crystal	space group	system	functional	result
cubic CuBe	Pm-3m	wavelength: 633, thickness: 10	r²SCAN+rVV10, for the best-conducting or the mean polarisation	energy of the lowest plasmon for the best-conducting or the mean polarisation 3.26 eV
orthorhombic CsZr2Se6	Immm	wavelength: 633, thickness: 10	r²SCAN, for the best-conducting or the mean polarisation	energy of the lowest plasmon for the best-conducting or the mean polarisation 14.43 eV; photon energy at which transitions between bands give an ε2 of 1 for the best-conducting or the mean polarisation 1.46 eV